According to RPBE, the CoGeZr(101) surface (Pnma, No. 62) (remark: on (101), O next to Zr, H to Co and Zr) has a DFT-RPBE H₂O dissociation barrier relative to the adsorbed molecule of 0.15 eV, a RPBE transition-state energy for H₂O dissociation of -0.548 eV and an E_ads(dissociated H₂O, adjacent fragments, RPBE) of -2.15 eV.